DFT results

Crystal, Symmetry, System, Theory, Result
AlNi2Pt6, "C2/m, No. 12", -, DFT-PBEsol, calculated band gap 0.0 eV
AuNb2, "Fmmm, No. 69", -, DFT-PBEsol, volume per atom 17 A^3/atom
Pd4Ag3Ga, I4/mmm, "(100) surface, 10.4 Å film", MACE-MPA-0 (machine-learned potential), surface energy 1.0 J/m^2
(110) BrClPb surface, "Pnma, No. 62", 5.9 Å slab, DFT-HSE06, surface energy 0.1 J/m^2
(0001) MoPd2 surface, "R-3m, No. 166", 13.4 Å slab, BLYP, density of electronic states g(E) within roughly 0.2 eV on either side of the Fermi level 1.049 states/eV per atom
(100) Br2Cl4Cs2Te surface, "I4/mmm, No. 139", 3.8 Å slab, DFT-HSE06, calculated band gap 3.5 eV
(100) AlGaSe4Sr surface, "P4/nbm, No. 125", 15.3 Å slab, DFT (LDA), ionization energy 6.2 eV
NaNiO2, P21/c, "(010) surface, 4.5 Å film", DFT-PBEsol, work function φ 3.8 eV
Cu2NiSr, "R-3m, No. 166", -, MACE-MPA-0 (machine-learned potential), single-crystal elastic constant C44 14.87 GPa; Poisson's ratio νH in the Hill approximation 0.283; polycrystalline longitudinal elastic wave velocity vl 4.013 km/s; polycrystalline transverse sound velocity 2.208 km/s; Debye temperature derived from elastic moduli 270.5 K
YPt3P, I4mm, -, PET-OMAD-S (machine-learned potential), bulk modulus K 178 GPa
CaGa4NiPd2, "R-3m, No. 166", -, PBEsol+DMFT, maximum PM-phase persistent d-shell moment 0.036 μB; largest instantaneous d-electron local moment 0.956 μB
(100) CaCuMg surface, "P4/nmm, No. 129", 8.5 Å slab, DFT-r2SCAN, work function φ 3.2 eV